Simulation summary

crystal & symmetry & system & theory & near-Fermi-level density of states (DOS, window half-width ≈ 0.4 eV) [states/eV per atom] \\
\hline
cubic La$_{3}$Sb & No. 221 & gallium on the antimony site, 1/8 substitution & r²SCAN & 1.143 \\
tetragonal CaMgGa$_{2}$ & No. 123 & - & r²SCAN+rVV10+SOC & 0.298 \\
tetragonal Y$_{8}$Sn$_{5}$Bi & No. 82 & neutral antisite bismuth on the yttrium sublattice (site 1 of 2), 28 atoms per supercell & PBEsol & 0.581 \\
orthorhombic LaYAuSi$_{3}$ & No. 69 & neutral yttrium-site vacancy, 24 atoms per supercell & HISS+SOC & 0.299 \\
tetragonal Co$_{5}$Cu$_{2}$Al$_{7}$ & No. 123 & zinc on the aluminum site (site 1 of 4), 7.14% Zn substitution & PBEsol & 0.417 \\
hexagonal W$_{2}$MoN$_{3}$ & No. 187 & sulfur on the nitrogen site (next to 6 W), 1/12 substitution & MS2 & 0.520 \\
tetragonal ordered SrAg$_{2}$Sb$_{0.5}$As$_{1.5}$ & No. 115 & neutral strontium-site vacancy, 30 atoms per supercell & r²SCAN & 0.318 \\
tetragonal CrCo$_{2}$Zn$_{2}$ & No. 139 & neutral chromium-site vacancy, 25 atoms per supercell & PBEsol & 0.848 \\